CHNHC/CoSi$_2$(110) with mixed Co/Si termination / rev-vdW-DF2 (remark: this method missed its lab check) / energy of formation from CH$_4$(g), NH$_3$(g) and H$_2$(g): 2.98 eV
bare Ag(111), band of the antisymmetric Si-C stretch of CH3 bonded to Si (mixed with the rock of CH3 bonded to Si; one mode per cell) at the reacting site after the step SiMe3(NMe2) → SiMe3* + NMe2*, 1.2 nm² cell / PBEsol (remark: the product may have lower forms) / mean bond distance of the stretching bonds: 1.896 Å
MoCl$_5$* → MoCl$_4$* + Cl* on Mo(321) precovered with 7.2 CH$_3$/nm², supercell area of 1.11 nm² / harmonic transition-state theory on r2SCAN+rVV10//rev-vdW-DF2 (remark: the same calculation in rev-vdW-DF2 missed its lab check on clean surfaces' barriers; the layer rearranges into a higher form than its reference, and a lower one may exist; the search may have missed a lower arrangement of the layer; may be too fast, as any rise to the separated fragments isn't counted) / log10 of the forward rate constant in s⁻¹ at 200 °C: 8.5 / log10 of the forward rate constant in s⁻¹ at 300 °C: 9.2 / log10 of the forward rate constant in s⁻¹ at 400 °C: 9.7 / log10 of the reactive sticking probability at 300 °C, assuming no blocking by the layer: 0.0
near-interfacial V_O defect containing 2 added H atoms, a-La$_2$O$_3$ on a-SiO$_2$, z = 1.6 Å into amorphous SiO$_2$, with z = 0 at interface 1 / HSE06 (remark: one site in one model; the defect moves or rebonds away from this site; the passivant doesn't stay bonded at the defect; an unsure charge correction; its depth differs with its charge; not checked against measurements) / passivation reaction energy referenced to H$_2$ molecules, with the Fermi level at mid-gap of amorphous La$_2$O$_3$ (negative = exothermic): -1.94 eV
non-crystalline TiSi$_2$O$_6$, one triplet O2 molecule, at one cell's bottleneck, in a ring of 2 Ti, 4 Si and 6 O atoms, centred 1.97 Å from the nearest atom of the undisturbed glass, closest contact O to O 2.52 Å / PBE0-D3(BJ) on r2SCAN+rVV10 geometries (remark: not checked against measurements; a learned potential made the glass; the search can miss sites where the gas takes an electron or reacts) / bottleneck energy of the easiest permeation path through the glass, relative to the permeant in vacuum: 0.91 eV / migration barrier from the lowest-energy site to the highest saddle point on the most favorable path through the glass: 1.14 eV
C [Fd-3m], Be on C's site next to Mg on C's site, in its lowest form at each charge / DD-r2SCAN / lowest principal value of the defect elastic dipole, q = -1, Fermi energy at the valence-band maximum (expansion positive): 19.9 eV / median eigenvalue of P$_{ij}$ for q = -1 and E$_F$ = E$_v$ (positive = lattice expansion): 32.1 eV / largest principal value of the elastic dipole tensor in charge state -1 with the Fermi level at the VBM (positive for lattice expansion): 42.3 eV
Si$_2$N$_2$O [No. 36], complex formed by an O vacancy defect and a substitutional C impurity at the N site, lowest-energy configuration for each charge state / HSE06 (remark: not checked against measurements) / transition level ε(-/0) measured from the VBM: 2.66 eV / rate of change with pressure of E$_T$ − E$_V$ for the (0/-1) level: 16 meV/GPa / linear pressure coefficient of E$_{CBM}$ − ε(0/-1): 42 meV/GPa
clean 4H-SiC(11$\bar{2}$0) surface, C atom (in C2H5Zn; bonded to 2 H, C and Zn, and to Si of the surface) of reacted ZnEt2 (split into C2H5Zn (on C and Si) and C2H5 (on Si)), surface concentration Γ = 0.93 nm⁻² / r2SCAN on r2SCAN+rVV10 geometries (remark: other products may be lower) / ground-state Bader charge of C: -0.69 e / Bader atomic charge q(C) in the core-hole final state, hole charge counted: -1.31 e / Bader electron gain ΔN of the adsorbate in response to core ionization (overestimates the transferred charge): 0.36